Simulation summary

Compound & System & Theory & Remark & Result \\
\hline
gas-phase ion-pair formation e⁻ + PH2(NEt2) → PH(NEt2)⁺ + H⁻ + e⁻ & - & CCSD(T)//ωB97X-D3(BJ) & not checked against measurements & 0 K thermochemical limit for the reaction 8.82 eV \\
bixbyite In$_{2}$O$_{3}$ & Si$_{\mathrm{In}}$-N$_{\mathrm{O}}$ associate, charge +1, spin 1/2, on the In site with 6 O at a mean 2.19 Å, about C1 symmetry, nucleus: Si with 4 O at 1.68 to 1.69 Å, part of the defect, 2.82 Å from the atom with the most spin & DD-PBE0 on HSE06 geometries & this charge is never the stable one; the isotropic part lacks core polarization & ²⁹Si isotropic hyperfine coupling constant 7.03 MHz; anisotropic part b of the silicon-29 hyperfine interaction (where A∥ = a + 2b) -0.32 MHz \\
the Σ25 (430)[001] symmetric tilt grain boundary in fcc Ag & - & r2SCAN & may depend on the cell's size & r$_{max}$ of interstitial sites (site centre to nearest nucleus) 2.25 Å \\
low-density a-InGaZnO$_{4}$ (ρ = 4.75 g/cm³) & Ga atom (bonded to 4 O; 3.82 Å from the defect) at interstitial H (charge -1; as H on metal; nearest metals In at 1.7 Å, In at 3.0 Å, Ga at 3.2 Å, In at 3.3 Å and Zn at 3.6 Å) & r2SCAN & not checked against measurements; a learned potential made the glass; usually not the lowest form at this charge; without the cell's charged background, about 0.2 eV higher per unit of positive charge; with the core hole its sign may differ & initial-state Ga 1s core-level shift (CLS) from the mean Ga binding energy in the defect-free film 0.10 eV; Ga 1s binding energy shift without final-state effects, relative to the same atom in the absence of the defect -0.10 eV \\